Simulation summary

an optimally tuned hybrid with spin-orbit coupling run on Ag3VO4 (space group I-42m) finished: calculated energy band gap = 2.96 eV
r2SCAN meta-GGA run on NaHg2 (space group #191) finished: calculated energy band gap = 0.00 eV; vs measured: band gap = 0 eV (hexagonal, a metal, no gap)
r2SCAN meta-GGA run on BC6 (space group R-3m) finished: calculated energy band gap = 0.00 eV
HSE06 hybrid DFT run on KCuAu2S2 (space group #12) finished: calculated energy band gap = 2.01 eV
HSE06 hybrid DFT run on Nd2FeAlO6 (space group #14) (remark: 4f levels left out) finished: calculated energy band gap = 3.80 eV
HSE06 hybrid DFT run on Ni2VO4 (space group #10) finished: calculated energy band gap = 1.94 eV
r2SCAN+rVV10 run on cubic antiperovskite Ba3SbN (space group Pm-3m) finished: calculated energy band gap = 0.00 eV
r2SCAN+rVV10 run on K2BiBr6 (space group #14) finished: calculated energy band gap = 0.09 eV